First-principles data

DFT (PBEsol) gives KTlIn2F4 (space group Pm) a S-wave velocity of the polycrystalline material of 1.299 km/s and a Debye temperature Θ_D from the average sound velocity of 160.8 K.